[DFT (LDA)] a 3-layer stack of α-In2Se3 (fourfold side down) in AbBcA CaAbC BcCaB stacking, sites lettered from the bottom, anions in capitals (remark: not checked against measurements; rough, as the gap is nearly or fully closed): site-averaged electrostatic potential difference φ_2 − φ_1 (layers indexed bottom to top) = -694.1 mV, site-averaged electrostatic potential difference φ_3 − φ_2 (layers indexed bottom to top) = -648.0 mV
[rev-vdW-DF2 with spin-orbit coupling] 6-layer stack of BN in Ab Bc Ca Ab Bc Ab stacking, stacking sequence read from the bottom up, capital letters denote anions (remark: not checked against measurements): site-averaged electrostatic potential difference φ_2 − φ_1 (layers indexed bottom to top) = 162.9 mV, site-averaged electrostatic potential difference φ_3 − φ_2 (layers indexed bottom to top) = 143.2 mV, site-averaged electrostatic potential difference φ_4 − φ_3 (layers indexed bottom to top) = 142.0 mV, site-averaged electrostatic potential difference φ_5 − φ_4 (layers indexed bottom to top) = 134.0 mV, site-averaged electrostatic potential difference φ_6 − φ_5 (layers indexed bottom to top) = -157.1 mV
[DFT (LDA)] a 6-layer stack of WSe2 in AbA CaC AbA BcB AbA BcB stacking, sites lettered from the bottom, anions in capitals (remark: not checked against measurements): site-averaged electrostatic potential difference φ_2 − φ_1 (layers indexed bottom to top) = 76.5 mV, site-averaged electrostatic potential difference φ_3 − φ_2 (layers indexed bottom to top) = -64.0 mV, site-averaged electrostatic potential difference φ_4 − φ_3 (layers indexed bottom to top) = -62.7 mV, site-averaged electrostatic potential difference φ_5 − φ_4 (layers indexed bottom to top) = 61.1 mV, site-averaged electrostatic potential difference φ_6 − φ_5 (layers indexed bottom to top) = -76.4 mV
[rev-vdW-DF2 with spin-orbit coupling] a 6-layer stack of WS2 in AbA BcB CaC BcB CaC BcB stacking, sites lettered from the bottom, anions in capitals (remark: not checked against measurements): site-averaged electrostatic potential difference φ_2 − φ_1 (layers indexed bottom to top) = -51.7 mV, site-averaged electrostatic potential difference φ_3 − φ_2 (layers indexed bottom to top) = -59.6 mV, site-averaged electrostatic potential difference φ_4 − φ_3 (layers indexed bottom to top) = 59.1 mV, site-averaged electrostatic potential difference φ_5 − φ_4 (layers indexed bottom to top) = -59.2 mV, site-averaged electrostatic potential difference φ_6 − φ_5 (layers indexed bottom to top) = 50.7 mV